DFT results

At the DFT-r2SCAN level, Ba<sub>2</sub>Mn<sub>6</sub>O<sub>13</sub> in No. 12 shows a largest spin moment on one atom of 3.270 μB.